Computed values

Compound & Space group & System & Theory & Result \\
\hline
AlV3N2 & P6_3/mmc, No. 194 & - & r²SCAN & crystal density 5.414 g/cm^3; avg. NN distance r_NN 2.119 Å; a-axis lattice constant 2.865 Å; lattice parameter c 17.94 Å; average distance from the V site to the atoms in its nearest-neighbour shell 2.017 Å \\
ordered CoPTe0.625Se0.375 & P1, No. 1 & -3% biaxial strain in the (001) plane & HSE & maximum first-shell bond length around selenium 2.550 Å \\